First-principles data

We ran PET-OMAD-S (machine-learned potential) on orthorhombic HfTiN (010) (Cmmm, #65) (3.8 Å thick film) and found that its surface formation energy is 2.41 J m-2.
When trigonal InGa5P3As3 (10-10) (P31m, #157) (12.0 Å thick film) is calculated with PBE, the surface formation energy is 0.48 J m-2.